DFT results

Q: What does TASK give for O interstitial near the o-Hf0.5Zr0.5O2(100)/a-SiO2 interface (1.6 Å into the orthorhombic Hf0.5Zr0.5O2 from interface 2, bonded to 2 Hf + 1 O + 1 Zr at charge +2, bonded to 1 Hf + 2 Zr at charge -2) (remark: one site in one model; shallow levels aren't counted; includes a wider rearrangement of the stack; the defect moves or rebonds away from this site)?
A: The favoured charge state with the Fermi level at the valence band edge of orthorhombic Hf0.5Zr0.5O2 is 1 e and the stable charge state (EF at CBM of orthorhombic Hf0.5Zr0.5O2) is -2 e.